Computed values

According to r2SCAN, Ag5AuF4 [Cm, monoclinic] (remark: signs depend on the cell's orientation) has a Pockels coefficient (r31) of -2.41 pm/V, a Pockels coefficient (r11) of -1.46 pm/V, a Pockels coefficient (r53) of -1.44 pm/V, a Pockels coefficient (r21) of 1.26 pm/V, a Pockels coefficient (r23) of -0.91 pm/V and a Pockels coefficient (r33) of 0.86 pm/V.
At the r2SCAN+U level, LiFeO2 [Pna21] (at 600 K) shows a lattice thermal conductivity (a) of 7.8 W/(m K), a lattice thermal conductivity (b) of 7.5 W/(m K) and a lattice thermal conductivity (c) of 8.7 W/(m K).